Calculations on MoBr₄* → MoBr₃* + Br* on Mo(110) precovered with 5.3 Br/nm² (1.12 nm² of surface per periodic cell) with harmonic transition-state theory on rev-vdW-DF2 (remark: this method missed its lab check on clean surfaces' barriers; it may split as it lands; the barrier may be too high, as the path starts above the reactants' lowest state; no saddle, and the path may rise further) yield a log10 of the forward rate constant in s⁻¹ (200 °C) of 8.0, a log10 of the forward rate constant in s⁻¹ (300 °C) of 8.8 and a log10 of the forward rate constant in s⁻¹ (400 °C) of 9.4.
With harmonic transition-state theory on r2SCAN+rVV10//rev-vdW-DF2, we obtain for the reaction Ru(EtCp)2* → Ru(EtCp)* + (EtCp)* on Ru(10-11) (remark: the same calculation in rev-vdW-DF2 missed its lab check on barriers; the saddle is mainly another motion than the bond's breaking) a log10 of the forward rate constant in s⁻¹ (200 °C) of -1.0, a log10 of the forward rate constant in s⁻¹ (300 °C) of 1.5, a log10 of the forward rate constant in s⁻¹ (400 °C) of 3.3, a log10 of the backward rate constant in s⁻¹ (300 °C, per site at unit coverages) of -26.6 and a log10 of the reaction probability per collision from the gas (300 °C) of 0.0.